- monoclinic Al2 Ga2 Ge1 O8 (space group No. 12), +1% uniaxial strain along [001]: DFT (PBEsol) strain energy 0.792 meV per atom, uniaxial stress σ (positive in tension) 2.571 GPa